Task: estimate the PBE+D3(BJ) result for Ti5S7Se3 (space group P3m1).
Answer: DOS within ~0.4 eV of EF 0.261 states/eV per atom